## silanol-terminated SiO₂ (α-cristobalite, (101) face) with 4.9 single ≡Si–OH sites per nm², adsorbed product of the step O-AlMe(OiPr)* + H → O-AlMe(OCMe2)* + H2 (earlier: AlMe2(OiPr) monomer binds at O-H and loses Me as CH4), θ = 0.61 nm⁻²
r2SCAN on r2SCAN+rVV10 geometries results
remark: the product may have lower forms
shift of the vacuum level by the adsorbate (relative to the adsorbate-free surface): -0.08 eV

## pristine surface of amorphous InGaZnO₄, reacted ClF3 (split into ClF2 (on In and O) and F (on Zn)), θ = 0.86 nm⁻²
r2SCAN on r2SCAN+rVV10 geometries results
remark: one small patch, and a learned potential made the glass; other products may be lower
shift of the vacuum level by the adsorbate (relative to the adsorbate-free surface): -0.36 eV